Simulation summary

## Si dopant at the fcc-Cu Σ17[001](410) STGB, ground-state interstitial site, Γ = 1/0.79 atoms/nm²
r²SCAN results
remark: this method missed its lab check
segregation energy relative to a substitutional site in bulk Cu (negative = favorable segregation): -0.04 eV